Computed values

Compound, Symmetry, Case, Functional, Calculated electronic band gap [eV]
WSi2C3, Imm2, -0.75% uniaxial strain along [001], GGA-PBEsol, 0.00
Pd4Se3S5, P3m1, -, BEEF-vdW, 0.00